Computed values

Compound  Space group  System  Functional  Remark  Total energy with respect to the Imm2 configuration with 67% unlike-atom pairs [meV/atom]
iron nickel silicide (Fe5Ni4Si3)  No. 44  ordered Imm2 structure with 83% unlike-atom pairs  HSE06  doubtful: it includes the strain energy of another functional's geometry  248.4